Simulation summary

* realgar (AsS) in P2_1/c: PBE0@PBE calculated direct gap E_g,dir 3.170 eV